Computed values

| compound | symmetry | system | functional | result |
|---|---|---|---|---|
| Mg$_3$N$_2$ | P6$_3$/mmc | biaxial ε$_∥$ = +2%, (0001) plane | DFT (PBEsol) | lowest Γ-point phonon frequency excluding acoustic modes (imaginary reported as negative) 140.0 cm^-1; direction-averaged lattice contribution to the thermal conductivity at 300 K 7.801 W/m-K; 300 K lattice thermal conductivity (LTC) transverse to the c axis 6.242 W/m-K; direction-averaged lattice contribution to the thermal conductivity at 300 K with every element isotopically pure 7.906 W/m-K |
| Tl$_2$CaGeSe$_4$ | I-42m | - | r2SCAN meta-GGA | average volume per atom 29 Å3/atom |
| Ca$_3$P$_2$ | P-3m1 | - | DFT (PBEsol) | calculated lowest direct bandgap 1.663 eV |
| ScCaTeSe | R3m | same cell size and shape as CaYTeSe | HSE06 hybrid DFT | calculated E$_{gap}$ 0.0 eV |
| GaInK$_2$S$_4$ | I-4 | - | DFT (PBEsol) | average volume per atom 27 Å3/atom |
| SnGeSi | P3m1 | - | HSE06 hybrid DFT | E$_{form}$ 0.1 eV per atom |
| Zn$_3$Si | P6$_3$/mmc | same cell size and shape as Cu$_3$Si | HSE06 hybrid DFT | calculated E$_{gap}$ 0.0 eV |
| SnGeSi6 | R3 | - | DFT (PBEsol) | average volume per atom 20 Å3/atom |